Within r2SCAN+U, a neutral missing Ni atom in rubidium nickel oxide Rb2NiO2 (I4/mmm, #139) (under nickel-rich conditions) is found to have a ΔE_f of 2.53 eV. Within DFT (r2SCAN), U3TiSn5 (P63/mcm) is found to have a formation enthalpy of -0.33 eV/atom. intermetallic LiPdAl2 (Fm-3m, #225) was studied in DFT (r2SCAN), where its compression modulus equals 115 GPa. Within r2SCAN+rVV10, the (010) surface of CaYO2(O2) (Cm) is found to have a semilocal EA of 4.74 eV and an E_vac − E_VBM (semilocal DFT) of 5.22 eV. Ba2GeO4 (Pna21) was studied in hybrid DFT (HSE06), where its calculated band gap equals 5.99 eV. The (310) surface of Y4Sb3 (I-43d) was studied in DFT (r2SCAN), where its E_surf equals 0.89 J/m^2. Within DFT (PBEsol), the beryllium gallium sulfide BeGa2S4 (I-4, #82) is found to have a compression modulus of 57 GPa. Within DFT (r2SCAN), intermetallic LiMg3Rh2 (Fd-3m, #227) is found to have an average volume per atom of 16.2 Å³/atom. Within DFT (r2SCAN), corundum-type dirhodium trioxide is found to have a formation enthalpy of -0.89 eV/atom. In the lab, Rh2O3 (phase not stated) shows a formation enthalpy of -383 kJ/mol (298 K). A (112) slab of platinum titanium silicide Pt2TiSi (Cmcm, #63) was studied in RPBE, where its Cl adsorption energy (RPBE) equals -1.292 eV. a (131)-oriented intermetallic Tb2Zn2Ga3 surface (Cmcm, #63) was studied in DFT (r2SCAN), where its E_surf equals 1.25 J/m^2. A neutral missing Cu atom in intermetallic Pr2CuAg (P4/mmm, #123) (under copper-rich conditions) was studied in DFT (r2SCAN), where its ΔE_f equals 0.81 eV. Within DFT (r2SCAN), YZrSb (I4/mmm) (remark: the magnetic order is undecided) is found to have a magnetization M of 0.13 μB per atom. Within DFT (r2SCAN), a (111)-oriented ZrSi2-type Ge2Lu surface is found to have a r2SCAN energy change on adsorption of H2 without dissociation of -0.22 eV. Within DFT (r2SCAN), intermetallic NbRh (P4/mmm, #123) is found to have a magnetization M of 0.00 μB per atom. TiTa4Nb4 (I4/mmm) was studied in DFT (r2SCAN), where its calculated band gap equals 0.00 eV. Within RPBE, a (100)-oriented intermetallic ZrCu4Ag surface (F-43m, #216) (slab: large) is found to have a Cl adsorption energy (RPBE) of -1.43 eV, a RPBE adsorption energy of OH of -0.88 eV and a RPBE adsorption energy difference ΔE_Cl − ΔE_OH of -0.554 eV. LiGa3As2Se2 (P-4m2) was studied in r2SCAN+rVV10, where its formation enthalpy equals -0.73 eV/atom. Within DFT (r2SCAN), intermetallic La2Pd2In (P4/mbm, #127) is found to have a formation enthalpy of -0.90 eV/atom. the potassium palladium selenide K2Pd3Se4 (Fddd, #70) was studied in DFT (r2SCAN), where its ρ equals 5.09 g cm⁻³, its energy relative to competing phases equals -46 meV/atom and its cohesive energy equals 3.49 eV/atom. Within r2SCAN+U+rVV10, a (010)-oriented As3LaNi4O12 surface (P1, #1) is found to have an E_surf of 0.96 J/m^2. Within DFT (r2SCAN), CPTi3 (Cmcm, #63) is found to have a ρ of 4.75 g cm⁻³, a cohesive energy of 6.16 eV/atom and a D(E_F) of 0.452 per eV per atom. RbCuHfS3 (Cmcm) was studied in DFT (r2SCAN), where its compression modulus equals 45 GPa. intermetallic Y2Pt4Ga3 (Cmce, #64) was studied in DFT (r2SCAN), where its shear modulus equals 42 GPa and its Young's modulus of elasticity equals 114 GPa. Within DFT (PBEsol), a (001) slab of gallium lead antimonide GaPb2Sb (I-42d, #122) is found to have an E_surf of 0.38 J/m^2. Within r2SCAN+rVV10, the (20-1) surface of Cs2GeSe3 (C2/m) is found to have an E_surf of 0.24 J/m^2. β-NaFeO2-type lithium gallium diselenide was studied in hybrid DFT (HSE06), where its calculated band gap equals 3.26 eV. Experiment gives LiGaSe2 (Pna21) a band gap of 3.57 eV. Within DFT (r2SCAN), intermetallic Rh2Be2Zn (I4/mmm, #139) is found to have a formation enthalpy of -0.54 eV/atom. the strontium gold germanide Sr2Au3Ge5 (Ibam, #72) was studied in DFT (r2SCAN), where its average volume per atom equals 21.6 Å³/atom. Ru3Sn (P4/mmm) was studied in DFT (r2SCAN), where its average volume per atom equals 15.1 Å³/atom. a (111)-oriented fcc gold surface was studied in DFT (r2SCAN), where its E_surf equals 0.87 J/m^2. Experiment gives Au (fcc, Fm-3m) a mean surface energy of 1.4 J/m² (solid surface tension). NaZnF3 (Pnma) was studied in DD-r2SCANH with spin-orbit coupling, where its bandgap difference (lowest direct − fundamental, DD-r2SCANH) equals 0.00 eV.